W at the (10-12)[1-210] symmetric tilt grain boundary of hcp Ru, substituting for Ru 2.9 Å from the boundary plane, one solute atom per 0.69 nm² by r2SCAN (remark: this method missed its lab check) -> segregation energy from a substitutional site in bulk Ru (negative if bound) -0.10 eV